First-principles data

[LDA] tetragonal Zn₃WN₄ (space group I-42m, tetragonal), -3% biaxial strain in (100), no Poisson relaxation: total energy per atom referenced to zero strain = 27.00 meV/atom, mean biaxial stress (tension positive) = -13.09 GPa
[PET-MAD-S 1.6 (machine-learned potential)] monoclinic ordered Ti₂Mo₀.₅W₀.₅C₂ (space group Pm, monoclinic), under biaxial strain of -1.5% in the (001) plane: total energy per atom referenced to zero strain = 6.897 meV/atom, mean biaxial stress (tension positive) = -6.475 GPa
[PET-OMat-S (machine-learned potential)] wurtzite BP, +0.8% uniaxial deformation along [11-20]: total energy per atom referenced to zero strain = 0.826 meV/atom, uniaxial stress (tension positive) = 2.866 GPa
[rev-vdW-DF2] orthorhombic AuSn₂ (space group Pnnm, orthorhombic), under biaxial strain of +4.5% in the (010) plane (remark: doubtful): total energy per atom referenced to zero strain = 7.127 meV/atom
[r2SCAN] tetragonal LiLa₂CuO₂S₂ (space group P-4m2, tetragonal), +1.6% biaxial strain in (100), no Poisson relaxation: total energy per atom referenced to zero strain = 4.943 meV/atom, mean biaxial stress (tension positive) = 2.789 GPa
[EAM (force field)] tetragonal Ni₂Cu₂Al (space group I4/mmm, tetragonal), +2% biaxial strain in (001), no Poisson relaxation: total energy per atom referenced to zero strain = 6.738 meV/atom, mean biaxial stress (tension positive) = 4.142 GPa
[SevenNet-l3i5 (machine-learned potential)] orthorhombic ordered Si₀.₅Sn₀.₅ (space group Fmmm, orthorhombic), under biaxial strain of +0.8% in the (010) plane: total energy per atom referenced to zero strain = 1.242 meV/atom, mean biaxial stress (tension positive) = 0.849 GPa
[r2SCAN+D3(BJ)] trigonal Se (space group P3₁21, trigonal), +0.75% shear deformation between [11-20] and [0001]: total energy per atom referenced to zero strain = 0.106 meV/atom, tangential stress = 0.164 GPa
[LDA+U] zinc-blende ZnSe (space group F-43m), +2.25% uniaxial strain along [110]: total energy per atom referenced to zero strain = 2.652 meV/atom, uniaxial stress (tension positive) = 1.851 GPa
[LDA] monoclinic ordered GeS₀.₅Te₀.₅ (space group Cm, monoclinic), under biaxial strain of -0.5% in the (001) plane: total energy per atom referenced to zero strain = 0.288 meV/atom, mean biaxial stress (tension positive) = -0.414 GPa
[SevenNet-l3i5 (machine-learned potential)] ε-Cu₃Sn (space group Pmmn, orthorhombic), under biaxial strain of +1.6% in the (001) plane: total energy per atom referenced to zero strain = 2.038 meV/atom, mean biaxial stress (tension positive) = 1.382 GPa
[r2SCAN] trigonal ordered MgS₀.₅Te₀.₅ (space group P3m1, trigonal), -3% axial strain along [0001] at fixed cross-section: total energy per atom referenced to zero strain = 5.843 meV/atom, uniaxial stress (tension positive) = -2.233 GPa
[MACE-MPA-0+D3(BJ) (machine-learned potential)] cubic CaSiO₃ perovskite (space group Pm-3m, cubic), +1% uniaxial deformation along [001]: total energy per atom referenced to zero strain = 0.879 meV/atom, uniaxial stress (tension positive) = 3.016 GPa
[r2SCAN+D3(BJ)] HfZrSnSe6 (space group P312), -1.5% biaxial strain in the (0001) plane: total energy per atom referenced to zero strain = 4.906 meV/atom, mean biaxial stress (tension positive) = -2.066 GPa
[MACE-MPA-0 (machine-learned potential)] HgZn4Te5 (space group R3m), +1.5% uniaxial strain along [1-100]: total energy per atom referenced to zero strain = 1.080 meV/atom, uniaxial stress (tension positive) = 0.745 GPa
[PET-OMAD-S (machine-learned potential)] zinc-blende MgSe, under biaxial strain of +1.2% in the (111) plane: total energy per atom referenced to zero strain = 1.491 meV/atom, mean biaxial stress (tension positive) = 0.754 GPa
[PBEsol] orthorhombic SrTiSi₂O₇ (space group Cmcm, orthorhombic), +1.5% axial strain along [001] at fixed cross-section: total energy per atom referenced to zero strain = 2.337 meV/atom, uniaxial stress (tension positive) = 3.985 GPa
[LDA] cubic AlB₃N₄ (space group P-43m, cubic), +3% axial strain along [111] at fixed cross-section: total energy per atom referenced to zero strain = 12.86 meV/atom, uniaxial stress (tension positive) = 20.04 GPa
[PET-MAD-S 1.6 (machine-learned potential)] cubic NaSrAlH₆ (space group F-43m, cubic), +1.5% shear deformation between [001] and [110]: total energy per atom referenced to zero strain = 0.173 meV/atom, tangential stress = 0.405 GPa
[PBEsol] hexagonal WN₂ (space group P-6m2, hexagonal), +2.4% biaxial strain in (10-10), no Poisson relaxation: total energy per atom referenced to zero strain = 32.70 meV/atom, mean biaxial stress (tension positive) = 21.89 GPa
[rVV10] rhombohedral ordered TlGaSe₁.₅Te₀.₅ (space group R3m, rhombohedral), under biaxial strain of +0.8% in the (0001) plane: total energy per atom referenced to zero strain = 0.780 meV/atom, mean biaxial stress (tension positive) = 0.506 GPa
[PBEsol] trigonal Mg₃Sb₂ (space group P-3m1, trigonal), +1% uniaxial deformation along [0001]: total energy per atom referenced to zero strain = 0.568 meV/atom, uniaxial stress (tension positive) = 0.716 GPa
[r2SCAN+D4+SOC] wurtzite InSb, +0.75% uniaxial deformation along [0001]: total energy per atom referenced to zero strain = 0.490 meV/atom, uniaxial stress (tension positive) = 0.599 GPa
[PBEsol] tetragonal SrAgSCl (space group P4/nmm, tetragonal), -1.2% uniaxial deformation along [001]: total energy per atom referenced to zero strain = 0.424 meV/atom, uniaxial stress (tension positive) = -0.508 GPa